DFT results

NaLi₂Ba₃SbBi₂ (space group #46) by DFT (PBEsol) -> me* 0.27 mₑ